orthorhombic LiMgYAg in Pmm2, superlattice with 4/4 periodicity by r2SCAN → DOS within ~0.4 eV of EF 0.733 states/eV per atom
Ta2Si in I4/mcm by PBEsol+SOC → DOS within ~0.4 eV of EF 0.530 states/eV per atom
A15 V₃Sn by LDA → DOS within ~0.4 eV of EF 1.423 states/eV per atom
cubic Cr in Im3̄m by LDA → DOS within ~0.4 eV of EF 0.774 states/eV per atom
orthorhombic MoNi in Pmma by TM → DOS within ~0.4 eV of EF 0.860 states/eV per atom
Mo3Cd in Pm-3n by r2SCAN (remark: doubtful: the average over energy may be far from the value at the Fermi level itself, and can even change the other way) → DOS within ~0.4 eV of EF 0.610 states/eV per atom
cubic MgZrNi₄ in F4̄3m by rVV10 → DOS within ~0.4 eV of EF 0.771 states/eV per atom, Hill-averaged shear modulus GH 69.35 GPa, modulus of elasticity (Hill average) 180.4 GPa, elastic stiffness c11 220.4 GPa, elastic stiffness c12 115.7 GPa, elastic stiffness c44 83.70 GPa
trigonal ScInTe₂ in P3̄m1, superlattice with 1/1 periodicity by optPBE-vdW → DOS within ~0.4 eV of EF 0.168 states/eV per atom
hexagonal DyH₃ in P6₃/mmc by LDA+U+SOC → DOS within ~0.4 eV of EF 0.045 states/eV per atom, largest atomic spin magnetic moment 4.844 μ_B, magnitude of the largest atomic orbital magnetic moment 3.902 μ_B
rhombohedral Ti₂Pd₃Pt₃ in R3̄m, superlattice with 1/1 periodicity by MS-B86bl (remark: doubtful: the average over energy may be far from the value at the Fermi level itself, and can even change the other way) → DOS within ~0.4 eV of EF 0.585 states/eV per atom
rhombohedral CaTiSb₂ in R3̄m by WC → DOS within ~0.4 eV of EF 0.512 states/eV per atom
orthorhombic ordered TaAs₀.₅P₀.₅ in Imm2, superlattice with 3/3 periodicity by r2SCAN → DOS within ~0.4 eV of EF 0.179 states/eV per atom
hexagonal Pd₂Te in P6₃/mmc by r2SCAN → DOS within ~0.4 eV of EF 0.522 states/eV per atom, Hill-averaged shear modulus GH 27.50 GPa, modulus of elasticity (Hill average) 76.59 GPa, elastic stiffness c11 144.9 GPa, elastic stiffness c12 112.8 GPa, elastic stiffness c13 101.7 GPa
tetragonal Fe₂Pd₄CuAg in P4/mmm, superlattice with 1/1 periodicity by PBEsol → DOS within ~0.4 eV of EF 0.714 states/eV per atom, near-EF spin polarization -48.46 %, largest atomic spin magnetic moment 2.963 μ_B, E_MCA (positive: easy axis, negative: easy plane) -0.005 meV atom⁻¹, volumetric magnetocrystalline anisotropy Kmc (positive for easy axis, negative for easy plane) -0.055 MJ/m³, element-resolved orbital moment for the most magnetic element 0.067 μ_B
orthorhombic TiSeS in Imma, superlattice with 1/1 periodicity by GFN1-xTB (tight binding) (remark: doubtful: it relaxed to a cell whose proportions differ from the given one's by over 8%) → DOS within ~0.4 eV of EF 1.556 states/eV per atom
CoRuNiAl in P4/nmm, 1 + 1 superlattice by TM → DOS within ~0.4 eV of EF 0.920 states/eV per atom, near-EF spin polarization -7.65 %, largest atomic spin magnetic moment 1.205 μ_B
cubic BaPbO3 in Pm-3m by r2SCAN → DOS within ~0.4 eV of EF 0.333 states/eV per atom
rhombohedral Nb₂Cd₃Ir₃ in R3̄m, superlattice with 1/1 periodicity by PBEsol → DOS within ~0.4 eV of EF 0.758 states/eV per atom
cubic Sr₂FeRuO₆ in Fm3̄m by PBEsol+U → DOS within ~0.4 eV of EF 0.367 states/eV per atom, near-EF spin polarization 29.34 %, largest atomic spin magnetic moment 3.993 μ_B
tetragonal La₂Lu₂SiGeO in P4/mmm, superlattice with 2/2 periodicity by r2SCAN → DOS within ~0.4 eV of EF 0.698 states/eV per atom
rhombohedral LiSmTeSe in R3m, superlattice with 1/1 periodicity by r2SCAN (remark: doubtful: the run may have ended in a false, metastable or unconverged electronic or spin state) → DOS within ~0.4 eV of EF 1.000 states/eV per atom, near-EF spin polarization 70.05 %, largest atomic spin magnetic moment 5.126 μ_B
AgNiIn2 in P-6m2 by HSE06 → DOS within ~0.4 eV of EF 0.384 states/eV per atom
VWIr4 in P2/c, 2 + 2 superlattice by HSE06 → DOS within ~0.4 eV of EF 0.665 states/eV per atom
tetragonal Hf₂Zr₂C in P4mm, superlattice with 2/2 periodicity by BEEF-vdW → DOS within ~0.4 eV of EF 1.156 states/eV per atom